1. MgRh$_{2}$Si (#123), neutral rhodium-on-silicon antisite, 32-atom supercell, elemental reference states: OFR2 (remark: doubtful: it includes the strain energy of another functional's geometry) E$_{form}$ 2.29 eV
2. Hf$_{2}$CSn (#166), neutral hafnium self-interstitial, 28 atoms per supercell: r2SCAN+SOC mean density of states in a window of roughly ±0.4 eV centred on E$_{F}$ 0.424 states/eV per atom
3. FePtNi$_{4}$ (#10): r²SCAN bulk modulus B$_{0}$ 217 GPa
4. Ru$_{2}$In$_{3}$Pb (#69): GAM atomic volume 23.0 Å³ per atom